According to PET-MAD-S 1.6 (machine-learned potential), CdZn3Te4 (P3m1) has a shear modulus (Hill average) of 20.55 GPa, a Young's modulus (Hill average) of 53.35 GPa, an elastic constant C11 of 72.76 GPa, an elastic constant C12 of 31.28 GPa, an elastic constant C13 of 25.40 GPa and an elastic constant C33 of 87.69 GPa.
At the DFT (LDA) level, Pb2HfTiO6 (P4/mmm) (10 GPa) shows a theoretical band gap of 1.48 eV.
At the DFT-PBEsol level, LiNbO3 (C2/m) (ε_[010] = -0.5%, uniaxial) shows a hole mass (harmonic mean over directions) of 1.430 m_e, an energy relative to the unstrained cell of 0.138 meV/atom and a uniaxial stress, positive in tension of -0.797 GPa.
At the DFT-PBEsol level, WReO6 (P4/mmm) (9 GPa) shows a volume of 13.1 Å³ per atom.
According to DFT-PBEsol, Na4MoWO8 (F-43m) (remark: doubtful) has a mean electron effective mass of 7.35 electron masses.
According to PBE+U, Ba2Eu3Si7 (P-62m) has a volume of 25.9 Å³ per atom.
According to DFT-PBEsol, NaLi2CuO2 (I4mm) (+3% biaxial strain in the (001) plane) has an energy relative to the unstrained cell of 4.672 meV/atom and a mean in-plane stress, positive in tension of 2.350 GPa.
According to DFT (LDA), MoPtS4 (P-6m2) has a density of states within about 0.2 eV of the Fermi level of 0.522 states/eV per atom.